Calculated properties

Task: estimate the PBEsol on r²SCAN geometries result for amorphous Cu50Ta50 with one Cu atom replaced by La (site-averaged) (remark: not checked against measurements; a learned potential made the glass; only 1 site gave a value; sites were chosen for an easy hop of the host's atom).
Answer: barrier to hop into a neighbouring Cu vacancy 0.23 eV